Calculated properties

Task: estimate the r2SCAN meta-GGA result for the (100) surface of Gd2CoGe2 [C2/m] (ending in half a plane of Gd2Ge2 over Ge).
Answer: γ<sub>surf</sub> 1.31 J/m^2